Simulation summary

Formula; Functional; N(E) within ~0.2 eV of E_F [states/eV per atom]; Average band velocity magnitude at E_F [10⁵ m/s]; Isotropic shear modulus μ (Hill approximation) [GPa]; Hill-averaged Young's modulus [GPa]; C11 [GPa]; C12 [GPa]
breithauptite (NiSb); AM05; 0.550; 6.294; 55.85; 146.4; 191.1; 105.2